Q: What does PBEsol give for gadolinium trihydride in P6_3/mmc (-2% (0001) biaxial strain)?
A: The density of states within about 0.2 eV of the Fermi level is 0.040 states/eV per atom, the spin polarisation near the Fermi level is 29.82 %, the largest spin moment on one atom is 6.796 μB, the energy relative to the unstrained cell is 7.013 meV/atom and the mean in-plane stress, positive in tension is -5.655 GPa.